Simulation summary

| formula | space group | case | method | remark | result |
|---|---|---|---|---|---|
| gaseous TaCl3Br2 | - | name: dibromotrichlorotantalum | binary-encounter-Bethe (BEB) theory on G0W0 levels//ωB97X-D3(BJ) | not checked against measurements | peak total electron-impact ionization cross section 22.9 Å²; electron energy at the peak of the ionization cross section 66 eV |
| cubic hafnium carbide (HfC) | Fm-3m | Au diffusing by the vacancy mechanism, Hf-substitutional, in a pair with V_Hf, rich limits at Δμ_i = 0 or zero vacancy formation energy, whichever is reached first, without other compounds | r²SCAN | this method missed its lab check; an upper bound; a lower path may be missing; diffusion in real samples may be far faster | activation energy of diffusion with equilibrium vacancies (Hf-rich) 10.06 eV; activation energy of diffusion with equilibrium vacancies (C-rich) 8.62 eV |
| an adlayer of NO on Rh(100) | - | 1.16 nm² cell | rev-vdW-DF2 | - | mean adsorption energy per adsorbate (negative if bound) (0.9 per nm²) -2.74 eV; mean adsorption energy per adsorbate (negative if bound) (3.4 per nm²) -2.76 eV; mean adsorption energy per adsorbate (negative if bound) (5.2 per nm²) -2.71 eV; mean adsorption energy per adsorbate (negative if bound) (6.9 per nm²) -2.70 eV; mean adsorption energy per adsorbate (negative if bound) (8.6 per nm²) -2.67 eV; mean adsorption energy per adsorbate (negative if bound) (10.3 per nm²) -2.60 eV |
| the aqueous cleavage of the Si-Ge bond of Si(GeH3)(OH)2-GeH3 (a cluster model of SiGe) by HF2⁻ | - | 4 further explicit waters, etchant at 1 mol/L, associative path | ωB97M-V/C-PCM//B3LYP-D4 | this method missed its lab check | Gibbs energy of the reactant complex relative to the separated reactants (25 °C) 14.1 kJ/mol; Gibbs energy of the first transition state relative to the separated reactants (Si-F forms, 25 °C) 38.2 kJ/mol; Gibbs energy of the first intermediate relative to the separated reactants (adduct, 25 °C) 20.6 kJ/mol; Gibbs energy of the second transition state relative to the separated reactants (Si-Ge breaks, 25 °C) 25.4 kJ/mol; Gibbs energy of the second intermediate relative to the separated reactants (with the bond broken and a new group on the center, 25 °C) 5.5 kJ/mol; Gibbs energy of the third transition state relative to the separated reactants (2 H transfers, 25 °C) 12.4 kJ/mol |
| cubic ruthenium aluminide (RuAl) | Pm-3m | Ti_Al-C_i pair, CsCl prototype, 108-site supercell, pair distance 3.39 Å, 2 common host neighbours, C coordinated by 2 Al and 4 Ru | RPBE on rescaled r²SCAN geometries | not checked against measurements | binding energy (positive if they attract) -0.008 eV |
| amorphous indium gallium zinc oxide with an atomic ratio of In:Ga:Zn = 2:3:1 | - | In atom (bonded to 6 O; 3.92 Å from the defect) at an O vacancy holding one H (charge +1; as H on metal; the missing O was bonded to 3 In and 1 Ga; nearest metals In at 2.3 Å, In at 2.4 Å, Ga at 2.4 Å, In at 2.5 Å and Ga at 2.8 Å) | LAK on r²SCAN geometries | such values missed their lab check, which had only other elements; a learned potential made the glass | quadrupole coupling C_Q of ¹¹⁵In -238 MHz |
| Nb on Hf's site near the interface of monoclinic HfO2(001) on amorphous SiO2 | - | 1.0 Å from interface 2 on the m-HfO₂ side, 7-fold O-coordinated site | r²SCAN | one site in one model; the same calculation in HSE06 missed its lab check | transition level above valence band of monoclinic HfO2 (+1/0) 3.48 eV; transition level above valence band of monoclinic HfO2 (0/-1) 4.34 eV |
| β-phase Si₃N₄ (0001) surface functionalized with NH₂ at 6.0 groups/nm² and NH at 6.0 groups/nm² | - | etch step (*N)2(*NH)SiF + HF(g) + H2O(g) → (*N)2SiF2···*NH2 + H2O(g) (HF adding across the Si-N back bond (to *NH), with H2O as the proton's relay; biaxially strained by -2%), simulation box with 1.44 nm² in-plane area | HSE06-D3(BJ)//r²SCAN+rVV10 with a ωB97M-V cluster correction | not checked against measurements; other bonds change too | reaction energy (from the separated reactants to the separated products) 0.32 eV; reaction energy (from the separated reactants to the adsorbed products, before desorption) -0.10 eV; desorption energy of the gaseous product 0.42 eV |